Calculated properties

| compound | symmetry | method | result |
|---|---|---|---|
| Pb4I3Br5 | P3m1 | r²SCAN+rVV10 | mean Bader basin volume V_Bader of Pb 26.0 Å^3; mean Bader basin volume V_Bader of I 48.6 Å^3; mean Bader basin volume V_Bader of Br 39.8 Å^3 |
| C32H26CoF6N4O6 | P-1 | r²SCAN+rVV10 | mean Bader basin volume V_Bader of N 12.5 Å^3; mean Bader basin volume V_Bader of H 5.2 Å^3; mean Bader basin volume V_Bader of Co 9.4 Å^3; mean Bader basin volume V_Bader of C 9.7 Å^3; mean Bader basin volume V_Bader of O 16.0 Å^3; mean Bader basin volume V_Bader of F 15.8 Å^3 |
| RbK2SbBr8 | No. 2 | r²SCAN+rVV10 | mean Bader basin volume V_Bader of Rb 32.0 Å^3; mean Bader basin volume V_Bader of K 22.4 Å^3; mean Bader basin volume V_Bader of Sb 16.1 Å^3; mean Bader basin volume V_Bader of Br 39.5 Å^3 |
| C15 SrRh2 | - | r²SCAN | mean Bader basin volume V_Bader of Sr 16.5 Å^3; mean Bader basin volume V_Bader of Rh 20.2 Å^3 |
| Ba3AsI2 | C2/m | r²SCAN+rVV10 | mean Bader basin volume V_Bader of Ba 30.9 Å^3; mean Bader basin volume V_Bader of As 47.9 Å^3; mean Bader basin volume V_Bader of I 52.5 Å^3 |
| Ba3Zn4Al2 | No. 12 | r²SCAN | mean Bader basin volume V_Bader of Ba 31.8 Å^3; mean Bader basin volume V_Bader of Zn 27.4 Å^3; mean Bader basin volume V_Bader of Al 23.8 Å^3 |
| MgSn2Br6 | C2/m | r²SCAN+rVV10 | mean Bader basin volume V_Bader of Mg 6.1 Å^3; mean Bader basin volume V_Bader of Sn 23.5 Å^3; mean Bader basin volume V_Bader of Br 35.2 Å^3 |
| Ca2PtScO6 | P21/c | r²SCAN | mean Bader basin volume V_Bader of Ca 11.5 Å^3; mean Bader basin volume V_Bader of Pt 11.5 Å^3; mean Bader basin volume V_Bader of Sc 8.1 Å^3; mean Bader basin volume V_Bader of O 12.8 Å^3 |
| Sr4RuO6 | No. 167 | r²SCAN | mean Bader basin volume V_Bader of Sr 16.6 Å^3; mean Bader basin volume V_Bader of Ru 10.6 Å^3; mean Bader basin volume V_Bader of O 14.3 Å^3 |
| Sc3Al4 | No. 71 | r²SCAN | mean Bader basin volume V_Bader of Sc 13.3 Å^3; mean Bader basin volume V_Bader of Al 23.8 Å^3 |
| cubic Ca3AsN | - | r²SCAN | mean Bader basin volume V_Bader of Ca 14.1 Å^3; mean Bader basin volume V_Bader of As 45.4 Å^3; mean Bader basin volume V_Bader of N 18.8 Å^3 |
| Sr2Ag2USe5 | No. 12 | r²SCAN+rVV10 | mean Bader basin volume V_Bader of Ag 21.4 Å^3; mean Bader basin volume V_Bader of Sr 19.6 Å^3; mean Bader basin volume V_Bader of U 20.7 Å^3; mean Bader basin volume V_Bader of Se 31.9 Å^3 |
| TaMo5 | Cmmm | r²SCAN | mean Bader basin volume V_Bader of Ta 15.0 Å^3; mean Bader basin volume V_Bader of Mo 16.2 Å^3 |
| MnCoP | No. 62 | r²SCAN | mean Bader basin volume V_Bader of Mn 9.8 Å^3; mean Bader basin volume V_Bader of Co 10.2 Å^3; mean Bader basin volume V_Bader of P 13.9 Å^3 |
| Sc3Ir4Zn | No. 123 | r²SCAN | mean Bader basin volume V_Bader of Sc 9.3 Å^3; mean Bader basin volume V_Bader of Ir 22.0 Å^3; mean Bader basin volume V_Bader of Zn 10.4 Å^3 |
| HfFeGe | P-62m | r²SCAN | mean Bader basin volume V_Bader of Hf 13.8 Å^3; mean Bader basin volume V_Bader of Fe 14.0 Å^3; mean Bader basin volume V_Bader of Ge 18.9 Å^3 |
| Cu2CdO4 | No. 88 | r²SCAN | mean Bader basin volume V_Bader of Cu 8.8 Å^3; mean Bader basin volume V_Bader of Cd 13.4 Å^3; mean Bader basin volume V_Bader of O 10.9 Å^3 |
| K2LiInP2 | No. 72 | r²SCAN+rVV10 | mean Bader basin volume V_Bader of K 22.6 Å^3; mean Bader basin volume V_Bader of Li 3.9 Å^3; mean Bader basin volume V_Bader of In 19.9 Å^3; mean Bader basin volume V_Bader of P 39.8 Å^3 |
| Sc5CO5 | No. 12 | r²SCAN | mean Bader basin volume V_Bader of Sc 8.9 Å^3; mean Bader basin volume V_Bader of C 15.5 Å^3; mean Bader basin volume V_Bader of O 14.2 Å^3 |
| HfCo6Zn6 | No. 71 | r²SCAN | mean Bader basin volume V_Bader of Hf 14.4 Å^3; mean Bader basin volume V_Bader of Co 12.5 Å^3; mean Bader basin volume V_Bader of Zn 13.3 Å^3 |
| Ca3Pt4Cd8 | No. 225 | r²SCAN | mean Bader basin volume V_Bader of Ca 13.7 Å^3; mean Bader basin volume V_Bader of Pt 27.2 Å^3; mean Bader basin volume V_Bader of Cd 20.1 Å^3 |
| MgMnInS4 | No. 74 | r²SCAN | mean Bader basin volume V_Bader of Mg 6.6 Å^3; mean Bader basin volume V_Bader of Mn 10.4 Å^3; mean Bader basin volume V_Bader of In 14.7 Å^3; mean Bader basin volume V_Bader of S 28.8 Å^3 |
| Rh2BiSb | No. 14 | r²SCAN | mean Bader basin volume V_Bader of Rh 18.4 Å^3; mean Bader basin volume V_Bader of Bi 23.0 Å^3; mean Bader basin volume V_Bader of Sb 20.4 Å^3 |
| NiPt3 | Pnma | r²SCAN | mean Bader basin volume V_Bader of Ni 10.3 Å^3; mean Bader basin volume V_Bader of Pt 15.8 Å^3 |
| TiPd4Au | No. 67 | r²SCAN | mean Bader basin volume V_Bader of Ti 9.7 Å^3; mean Bader basin volume V_Bader of Pd 15.9 Å^3; mean Bader basin volume V_Bader of Au 18.3 Å^3 |
| BaCa2Te3 | P-3m1 | r²SCAN+rVV10 | mean Bader basin volume V_Bader of Ba 28.6 Å^3; mean Bader basin volume V_Bader of Ca 15.2 Å^3; mean Bader basin volume V_Bader of Te 51.3 Å^3 |
| Ba3Al2Sb4 | No. 12 | r²SCAN+rVV10 | mean Bader basin volume V_Bader of Ba 30.2 Å^3; mean Bader basin volume V_Bader of Al 12.7 Å^3; mean Bader basin volume V_Bader of Sb 49.3 Å^3 |
| C12H10Cl2N2O6 | No. 2 | r²SCAN+rVV10 | mean Bader basin volume V_Bader of C 7.6 Å^3; mean Bader basin volume V_Bader of H 4.2 Å^3; mean Bader basin volume V_Bader of O 15.8 Å^3; mean Bader basin volume V_Bader of N 12.9 Å^3; mean Bader basin volume V_Bader of Cl 26.2 Å^3 |
| Ba8Au3N | No. 21 | r²SCAN | mean Bader basin volume V_Bader of Ba 46.6 Å^3; mean Bader basin volume V_Bader of Au 51.9 Å^3; mean Bader basin volume V_Bader of N 21.8 Å^3 |
| AgSbSe2 | Pnma | r²SCAN+rVV10 | mean Bader basin volume V_Bader of Ag 22.9 Å^3; mean Bader basin volume V_Bader of Sb 24.6 Å^3; mean Bader basin volume V_Bader of Se 29.0 Å^3 |
| Na2CuP | Cmcm | r²SCAN | mean Bader basin volume V_Bader of Na 9.9 Å^3; mean Bader basin volume V_Bader of Cu 21.7 Å^3; mean Bader basin volume V_Bader of P 36.0 Å^3 |
| NiRhPdSn | No. 119 | r²SCAN | mean Bader basin volume V_Bader of Ni 11.6 Å^3; mean Bader basin volume V_Bader of Rh 16.5 Å^3; mean Bader basin volume V_Bader of Pd 16.0 Å^3; mean Bader basin volume V_Bader of Sn 14.9 Å^3 |